DFT results

O vacancy close to the GaN(1-100)/SiO2 interface, 5.4 Å into the amorphous SiO2 from interface 1, at a site bonded to 2 Si | TASK (remark: one site in one model; shallow levels aren't counted) | stable charge state at the VBM of GaN: 2 e | stable charge state for the Fermi level at the GaN conduction band minimum: 0.00 e
Mg replacing Ga near the interface between an Al2O3 overlayer and GaN(0001), 6.2 Å into the GaN from interface 1, the Ga face, (0001), of GaN against Al2O3 | HISS (remark: one site in one model; shallow levels aren't counted) | stable charge state at the VBM of GaN: 0.00 e | stable charge state for the Fermi level at the GaN conduction band minimum: -1 e